DFT results

crystal & space group & theory & cell volume per atom [Å³/atom] \\
\hline
ScBi3Se4Te2 & Cm & rev-vdW-DF2 & 29.9 \\